Ru2AlAs (space group P21, No. 4) was studied in r²SCAN, where its ΔE_f equals -0.43 eV atom⁻¹. KV5O8 (space group C2/m) was studied in r²SCAN, where its ΔE_f equals -2.53 eV atom⁻¹.